First-principles data

formula  space group  case  theory  result
intermetallic NbRhPtCu  I-4m2, tetragonal  Fe substitutional on Rh, 1 in 8  DFT-PBEsol  electronic density of states near the Fermi level (within about 0.4 eV) 0.495 states/eV per atom; spin polarization near EF -11.62 %; net spin magnetization integrated over the cell 1.001 Bohr magnetons; highest spin moment of any atom 1.364 Bohr magnetons
Hf7C2N5  I4/mmm, tetragonal  Mo substitutional on Hf (site 3 of 4), 14.3% Mo  vdW-DF-C09  electronic density of states near the Fermi level (within about 0.4 eV) 0.321 states/eV per atom